Calculated properties

* α-rhombohedral elemental boron, sheared by +1.2% between the [11̄00] and [0001] axes: GW (G0W0@PBE) computed lowest direct bandgap 2.252 eV; vs experimental value: B (amorphous): smallest direct gap = 2.08 eV (298 K, onset of direct absorption, tentative assignment, 0.37 um film, optical absorption)
* W₂Ta₂Ge₃Si₅ (space group Pm): SevenNet-0 (machine-learned potential) K0 169 GPa
* SrSn3Te4 (space group Pm-3m): rSCAN volume per atom 33.9 Å³ per atom
* BaAl₂TiO₆ (space group R32), pressurized to 4.5 GPa: LDA computed lowest direct bandgap 1.622 eV
* CoZnO₂ (space group P3m1), -1.2% biaxial strain parallel to (0001): PBEsol length of lattice vector a 3.148 angstrom, c lattice constant 15.87 angstrom, calculated density 5.714 g/cm³, mean nearest-neighbour distance 1.941 angstrom, shortest center-to-vertex distance in the Co coordination polyhedron 1.915 angstrom, longest center-to-vertex distance in the Co coordination polyhedron 1.958 angstrom
* K₂SnGeI₆ (space group Pm): PBEsol (remark: doubtful) orientationally averaged effective hole mass (harmonic average) 0.349 m₀
* Ni (space group Fm-3m): PBE K0 199 GPa; vs experimental value: bulk modulus = 180 GPa (fcc, approximate value)
* TiMo3N4 (space group P-6m2): MS2 volume per atom 9.9 Å³ per atom
* 1T-TiTe2 (space group P-3m1), +2% biaxial strain in the (0001) plane: PBE+D3(BJ) wavenumber of the lowest-lying optical phonon at the Brillouin zone centre (negative if imaginary) 101.2 cm^-1
* Ge2SSe (space group P21/m): rev-vdW-DF2 orientationally averaged effective hole mass (harmonic average) 0.477 m₀
* La₂FeAlO₆ (space group Fm3̄m), pressurized to 3 GPa: SevenNet-l3i5 (machine-learned potential) volume per atom 11.3 Å³ per atom
* Li₂PdSb (space group F4̄3m): PET-MAD-S 1.6 (machine-learned potential) volume per atom 15.9 Å³ per atom